Simulation summary

[r2SCAN+rVV10] single Zn atom on freestanding 1H-phase WS2 monolayer with both S atoms removed from each of two neighbouring columns, where it lands: distance of closest approach between Zn and S atoms = 2.54 Å